DFT results

- elementary step MoOF4* → MoOF3* + F* on C2H5-covered Mo(110) with 3.6 preadsorbed C2H5 per nm², 1.12 nm² surface supercell: r²SCAN+rVV10//rev-vdW-DF2 (remark: the same calculation in rev-vdW-DF2 missed its lab check on clean surfaces' barriers; the barrier may be too high, as the path starts above the reactants' lowest state) transition-state level on the energy profile, with the gas-phase reactant as zero -3.57 eV, TS energy shift, covered minus clean surface, gas-referenced 0.53 eV
- CH3CH2I* → C2H5* + I* on EtCp-precovered Rh(111) (1.9 EtCp/nm²), 1.57 nm² surface supercell: r²SCAN+rVV10//rev-vdW-DF2 (remark: the same calculation in rev-vdW-DF2 missed its lab check on clean surfaces' barriers; any barrier to entering the layer is left out; the slab's lower magnetic state isn't used) transition-state level on the energy profile, with the gas-phase reactant as zero -0.88 eV
- CH3OH* → CH3O* + H*, Ru(10-15), 1.2 chd nm⁻² precoverage, 1.69 nm² cell, chd: 1,3-cyclohexadiene: RPBE//rev-vdW-DF2 (remark: any barrier to entering the layer is left out) transition-state level on the energy profile, with the gas-phase reactant as zero 0.39 eV
- N2H4* → 2 NH2* on PF3-precovered Ir(111) (2.9 PF3/nm²), 1.03 nm² surface supercell: r²SCAN+rVV10//rev-vdW-DF2 (remark: the same calculation in rev-vdW-DF2 missed its lab check on clean surfaces' barriers; the barrier may be too low, as DFT didn't follow the whole path; any barrier to entering the layer is left out) transition-state level on the energy profile, with the gas-phase reactant as zero -1.61 eV